Computed values

Within BEEF-vdW on rescaled rev-vdW-DF2 geometries, Sb_Rh in RhSi(011) (structure type MnP, Si termination, depth 0.5 Å) (indexed with b < a < c, Sb off-site after relaxation) (remark: the same calculation in rev-vdW-DF2 missed its lab check on pure metals; metastable, as the impurity lies lower away from the site; reference state: a whole plane shifted sideways, so it may depend on the slab's size; reference state: metastable, as a structure with a displaced host atom lies lower) is found to have a segregation energy (from the like site 3.3 Å deep, negative if this site is favored) of -2.05 eV.
Within ωB97M-V without VV10//ωB97X-D3(BJ), gaseous Se(CF3)Cl (name: chloro(trifluoromethyl)selenium) is found to have a dipole moment of 1.20 D.
CHOH* dissociation to COH* + H* on the (110) face of the γ phase of TiAl, Al-terminated was studied in r2SCAN+rVV10//rev-vdW-DF2 (remark: the same calculation in rev-vdW-DF2 missed its lab check; the slab's lower magnetic state isn't used), where its activation barrier from the adsorbed reactant equals 0.28 eV.
La2Sn5 (Cmmm) (r2SCAN-relaxed structure, a < c < b) was studied in LAK, where its product ρλ of resistivity and mean free path (constant mean free path, along a) equals 21.5 ×10⁻¹⁶ Ω m², its product ρλ of resistivity and mean free path (constant mean free path, along b) equals 43.4 ×10⁻¹⁶ Ω m², its product ρλ of resistivity and mean free path (constant mean free path, along c) equals 23.4 ×10⁻¹⁶ Ω m² and its product ρλ of resistivity and mean free path (constant mean free path, from the conductivity's mean over directions) equals 26.7 ×10⁻¹⁶ Ω m².
The reaction AsH3(g) + Cl* → AsH2* + HCl(g) (exchange with a surface group; the two bonds swap partners) at a surface Si atom on Cl/Si(001)-(2×1) surface (simulation cell of area 2.36 nm²) was studied in transition-state theory on HSE06-D3(BJ)//r2SCAN+rVV10 with a ωB97M-V cluster correction (remark: not checked against measurements), where its log10 of the rate of crossing the barrier in s⁻¹ (from the gas at 1 Torr, per free site, 400 °C) equals -6.0, its log10 of the rate of crossing the barrier in s⁻¹ (from the gas at 1 Torr, per free site, 600 °C) equals -3.9, its log10 of the rate of crossing the barrier in s⁻¹ (from the gas at 1 Torr, per free site, 800 °C) equals -2.6 and its log10 of the rate of crossing the barrier in s⁻¹ (from the gas at 1 Torr, per free site, 1000 °C) equals -1.6.
Pca2₁ Hf0.5Zr0.5O2 with 6.25% Y on cation sites, compensated by vacancies on 1.56% of O sites ((111) film, +2% biaxial strain, Hf15Zr15Y2O63 SQS cell, homogeneous polarization switching via Pbcm with O crossing the cation planes) was studied in HSE06 on r2SCAN+rVV10 geometries (remark: not checked against measurements), where its switching barrier equals 186.9 meV per formula unit.
the gas-phase dissociation nPrSH → CH2CH2SH + CH3 (parent molecule: 1-propanethiol) was studied in B2GP-PLYP-D3(BJ)//ωB97X-D3(BJ) (remark: not checked against measurements), where its bond dissociation energy at 0 K equals 3.65 eV.
Within r²SCAN, one additional O atom incorporated in an amorphous Ir45Ta55 matrix (individual cell, minimum-energy site, local environment: Ta at 2.00, 2.04, 2.06, 2.10 Å) (remark: a learned potential made the glass) is found to have a Bader charge of O of -1.30 e, a rough partial volume of O of 9.9 Å³ and a largest displacement of a host atom (one of Ir) of 1.00 Å.
Within r2SCAN+rVV10//rev-vdW-DF2, AlCl2F on Al/Ir-terminated IrAl(110) (remark: the same calculation in rev-vdW-DF2 missed its lab check) is found to have an adsorption energy (negative if bound) of -2.50 eV and a formation energy (against Al(s), HCl(g), HF(g) and H2(g)) of -5.85 eV.
a single Ca vacancy at the Ca-terminated CaSi(010) surface (CrB type) (without reconstruction, thermodynamically most stable termination) was studied in PBEsol + transition-state theory with r2SCAN vibrations (remark: the same calculation in r2SCAN missed its lab check on pure metals' adatoms), where its log10 of the defect's own diffusion coefficient in cm²/s at 300 °C (along [001]) equals -13.7, its log10 of the surface mass-transport diffusivity δD in cm³/s at 100 °C (along [001], stoichiometric crystal) equals -40.7, its log10 of the surface mass-transport diffusivity δD in cm³/s at 300 °C (along [001], stoichiometric crystal) equals -29.7 and its log10 of the surface mass-transport diffusivity δD in cm³/s at 400 °C (along [001], stoichiometric crystal) equals -26.7.
TiO2 in its rutile form ((110) film at +2% biaxial strain, space group Ima2, the ideal rutile cell's axes a ≤ b, single domain at 0 K and fixed strain) was studied in LDA (remark: the same calculation in r2SCAN+rVV10 missed its lab check; functionals disagree on how polar it is; the cell is polar, so this may be a frozen ferroelectric's response; undoped rutile TiO2 comes out much too soft), where its lowest principal static permittivity equals 114, its middle principal static permittivity equals 172 and its highest principal static permittivity equals 2340.
Within transition-state theory on HSE06-D3(BJ)//r2SCAN+rVV10, the reaction [C4H10O2Si]H* + Hf(NMe2)4 → [C4H10O2Si]Hf(NMe2)3* + HNMe2 (Hf(NMe2)4 = tetrakis(dimethylamido)hafnium) at a full inhibitor layer of butyltrihydroxysilane (bound by Si(nBu)(OH)3 + H* → SiC4H11O2* + H2O; 2.8 per nm²), less one molecule per cell, on amorphous SiO2 with 4.1×10¹⁴ OH/cm² (1.45 nm² supercell, gas pressure 10 Pa) (remark: not checked against measurements; from a constrained structure, not a true saddle; one patch of a glass that a learned potential made; the slab has a lower form; with estimated vibrations) is found to have a log10 of the rate constant of the reaction from the adsorbed state in s⁻¹ (250 °C) of 12.9.
gaseous Se(SiH3)Cl (name: chloro(silyl)selenium) was studied in ωB97M-V//ωB97X-D3(BJ), where its change in the cation's energy on relaxing from the neutral's geometry equals -0.26 eV and its change in the anion's energy on relaxing from the neutral's geometry equals -1.44 eV.
a shorted capacitor of tetragonal (P4mm) BaTiO3 (001) between Cr(001) electrodes (16 cation planes thick, ending in TiO2 below and BaO above, bcc Cr strained to fit the film, single domain, polarized away from the top interface) was studied in RPBE on r2SCAN+rVV10 geometries (remark: the same calculation in HSE06 missed its lab check; an interface reacted; carriers spilled into the film in r2SCAN+rVV10, so barriers and fields reflect a pinned band edge, not the interface), where its electron barrier (interface that the polarization points away from) equals -0.45 eV, its electron barrier (interface that the polarization points toward) equals -0.01 eV, its hole barrier (interface that the polarization points away from) equals 2.36 eV and its hole barrier (interface that the polarization points toward) equals 1.92 eV.
Within HSE06, a regular Si-O bond near the interface of HfO2/SiO2 on Si0.75Ge0.25(001) strained to Si (0.5 Å into the amorphous SiO2 from interface 1, the upper (001) face of Si0.75Ge0.25 against SiO2, total charge 0, reaction: Si-O + HF → Si-F + H-O) (remark: one path at one site in one model; may include a change elsewhere in the stack; not checked against measurements) is found to have an energy of the initial state relative to the neutral site alone and HF in the gas of -0.04 eV, an energy of the transition state relative to the neutral site alone and HF in the gas of 0.94 eV and an energy of the final state relative to the neutral site alone and HF in the gas of -0.05 eV.
gaseous Mg(NMe2) (name: (dimethylamido)magnesium) was studied in binary-encounter-Bethe (BEB) theory on Hartree-Fock orbitals with an ωB97M-V threshold (remark: not checked against measurements), where its total electron-impact ionization cross section at 8 eV equals 0.334 Å², its total electron-impact ionization cross section at 10 eV equals 1.29 Å², its total electron-impact ionization cross section at 12 eV equals 2.16 Å², its total electron-impact ionization cross section at 15 eV equals 3.54 Å², its total electron-impact ionization cross section at 20 eV equals 6.00 Å² and its total electron-impact ionization cross section at 30 eV equals 9.15 Å².
Within HSE06, a Co_i center in monoclinic HfO2 (P21/c) (spin magnetic moments of 2 and 1 μB in charge states +1 and 0, respectively, metastable in charge state 0) (remark: such energies were too low in their lab check) is found to have a vertical photoionization energy (electron release from charge 0) of 1.99 eV.
The hop of a single Ga impurity into an adjacent Ag vacancy in Ag (Fm-3m) (migration path of 2.9 Å, initial-to-final site vector (0, 0.5, 0.5) in crystal coordinates) was studied in GGA-PBEsol (remark: not checked against measurements), where its energy barrier equals 0.37 eV.
CHOH on Cl-precovered Mo(110) (5.3 Cl/nm²) (A = 1.12 nm²) was studied in r2SCAN+rVV10//rev-vdW-DF2 (remark: the same calculation in rev-vdW-DF2 missed its lab check on clean surfaces; an adsorbed state may be short-lived), where its change in adsorption energy from the clean surface (positive if weaker) equals 0.45 eV.
Within DD-r2SCAN, Hf on In's site next to a vacancy of O in InGaZnO4 (P2/m) (with its cations ordered, on the In site with 6 O neighbours at a mean 2.19 Å and the O site with 1 Ga + 3 In neighbours at a mean 2.15 Å, net spin 0 μB at charge +3 and 1 μB at charge +2) (remark: one charge is never the lowest (negative U); the pair isn't bound at some charges; from an extrapolated curve; such values missed their lab check) is found to have a relaxation energy (charge +2, from the geometry of charge +3) of 0.97 eV and a Huang Rhys factor (charge +2, from the geometry of charge +3) of 40.
perovskite SrHfO3 with 1 Hf vacancy and 2 O vacancies in 8 formula units (lowest arrangement found, stress-free, space group P1, pseudocubic axes a ≤ b ≤ c) was studied in r2SCAN+rVV10 (remark: not checked against measurements), where its lattice constant a equals 4.047 Å, its lattice constant b equals 4.052 Å, its lattice constant c equals 4.120 Å, its volume per formula unit equals 67.54 Å³, its mean bond angle at the anions that join octahedra equals 157.9 degrees and its largest deviation of a cell angle from 90° equals 1.2 degrees.
An O atom (bonded to 2 Si of the surface) of reacted N2O (split into N2 (on Ni) and O (on Si)) on clean NiSi(010) slab (Miller indices referred to the Pnma cell with b shortest) (at a coverage of 0.89/nm²) was studied in PBEsol ΔSCF on r2SCAN+rVV10 geometries (remark: its lab check passed, but had no case like this; the thin slab distorts; the surface is metastable, as it has a lower form; other products may be lower), where its core-level O 1s binding energy (from the Fermi level, calibrated to one measured line) equals 530.59 eV.
Within LAK on r2SCAN geometries, a Zn atom (with a share of the trapped electrons; neighbours O at 1.95, 2.12 and 2.29 Å; nearest metal Zn at 2.50 Å; 2.57 Å from the defect) at interstitial H (charge -1; as a hydroxyl; nearest metals Ga at 2.4 Å, Zn at 2.6 Å, Zn at 2.6 Å, In at 2.8 Å and Ga at 2.9 Å) in amorphous In-Ga-Zn-O (In:Ga:Zn = 2:2:1) (remark: such values missed their lab check; a learned potential made the glass; it may ionize in a larger cell; metals trap two of the electrons, and in HSE06 such forms are almost never as stable as charge +1) is found to have a quadrupole coupling C_Q of ⁶⁷Zn of -29.4 MHz and a field-gradient asymmetry η of 0.64.
the aqueous cleavage of the Ti-O bond of Ti(OH)3-OSi(OH)3 (a cluster model of a silicate of Ti) by acid hydrolysis with H3O⁺ (1 M etchant, +3 explicit H2O, hydrolytic cleavage) was studied in ωB97M-V/SMD//B3LYP-D4 (remark: this method missed its lab check; the metal has fewer neighbors than in many solids, so may react far more easily than its film; the metal may hold too few waters; ωB97M-V's barriers on metals are below measured ones; forms with a further bridge, which can be much lower, were left out), where its Gibbs energy barrier at 25 °C (largest rise from the reactants or any minimum reached first) equals 32.3 kJ/mol and its log10 of the Eyring rate per bond in s⁻¹ (25 °C, 1 mol/L of etchant) equals 7.1.
gaseous H2O2⁻ (doublet, rearranged, anion of: hydrogen peroxide) was studied in ωB97X-D3(BJ), where its harmonic wavenumber (mode 1 of 6 in ascending order) equals 342 cm-1, its harmonic wavenumber (mode 2 of 6 in ascending order) equals 555 cm-1, its harmonic wavenumber (mode 3 of 6 in ascending order) equals 987 cm-1, its harmonic wavenumber (mode 4 of 6 in ascending order) equals 1636 cm-1, its harmonic wavenumber (mode 5 of 6 in ascending order) equals 1884 cm-1 and its harmonic wavenumber (mode 6 of 6 in ascending order) equals 3890 cm-1.
Within r2SCAN+rVV10, the reaction Sb (second layer) + Ge (top layer) → Sb (top layer) + Ge (second layer) (direct exchange between the top two layers; the two bonded atoms swap places directly, with no adatom or vacancy to help) on clean Ge-terminated Si(001)-(2×1) (surface supercell of 2.36 nm²) (remark: not checked against measurements) is found to have an activation barrier of 1.13 eV, a reverse barrier of 1.79 eV and an overall barrier (largest rise from any state to a later one) of 1.13 eV.
F⁻-promoted Si–Ge bond hydrolysis of the SiGe cluster model SiH2(GeH3)-GeH3 in water (3 additional explicit water molecules, 1 M etchant, associative pathway, not the lowest path found) was studied in LC-ωPBE-D3(BJ)/SMD//B3LYP-D4 (remark: this method missed its lab check; rough, as a constrained structure stands in for a saddle; ωB97M-V's barriers for Ge and SiGe are far above those from measured etch rates), where its Gibbs energy barrier at 25 °C (largest rise from the reactants or any minimum reached first) equals 112.8 kJ/mol.
Within r2SCAN (VASP), Sb on Si's site at the intrinsic stacking fault on (111) in SiC (F-43m) (charge +1) is found to have a Bader charge of Sb (on the site nearest the fault plane) of 1.7 e, a shortest Sb-C distance (on the site nearest the fault plane) of 2.062 Å, a displacement of Sb off its site (on the site nearest the fault plane) of 0.01 Å, a Bader charge of Sb (far from the fault) of 1.7 e, a shortest Sb-C distance (far from the fault) of 2.062 Å and a displacement of Sb off its site (far from the fault) of 0.00 Å.
gaseous Be(OMe)2 was studied in PBE0-D3(BJ), where its dipole moment equals 0.55 D, its HOMO energy equals -7.72 eV, its calculated HOMO-LUMO gap equals 7.44 eV, its zero-point energy equals 224.1 kJ/mol, its standard entropy at 298 K equals 372 J/(mol K) and its harmonic wavenumber of the strongest infrared band equals 1631 cm-1.
Within HSE06, Y on Te's site in free-standing monolayer 2H-MoTe2 (remark: such sites, shapes and spins missed their lab check) is found to have a net spin moment (charge +1) of 2 μB, a distance from the Y atom to its nearest neighbour, Mo (charge +1) of 2.97 Å, a Bader charge of the Y atom (charge +1) of 1.58 e, a net spin moment (charge 0) of 1 μB, a distance from the Y atom to its nearest neighbour, Mo (charge 0) of 2.89 Å and a Bader charge of the Y atom (charge 0) of 1.52 e.
Within rev-vdW-DF2, Al(CH3CH(CH2)CH3)(dmap) adsorbed on Al/Ni-terminated NiAl(110) (dmap: 1-dimethylamino-2-propoxide) (remark: this method missed its lab check) is found to have a formation energy (against Al(s), CH4(g), H2O(g), NH3(g) and H2(g)) of 3.61 eV.
Within r²SCAN, polar orthorhombic (Pca21) HfO2 with Si on 6.25% of the cation sites and uncompensated vacancies on 3.12% of the O sites (stress-free, one quasi-random Hf30Si2O62 cell, uniform polarization reversal through the tetragonal structure) (remark: not checked against measurements; the tetragonal structure is distorted) is found to have a switching barrier of 58.1 meV per formula unit, an energy of the reversed state relative to the start, with the dopants left in place of 43.6 meV per formula unit and a spontaneous polarization (half the charge switched along c) of 44.2 μC/cm².